Calculated properties

intact Si–O bond near the interface between HfO2 and Si(001), 0.1 Å into the Si from interface 2, the lower (001) face of Si against HfO2, total charge 0, reaction: Si-O + H2 → Si-H + H-O by r2SCAN + transition-state theory with a kT/h prefactor (remark: one path at one site in one model; not checked against measurements) → log₁₀ of the forward reaction rate (s⁻¹) including zero-point energy at 125 °C -16.7, log₁₀ of the forward reaction rate (s⁻¹) including zero-point energy at 400 °C -4.4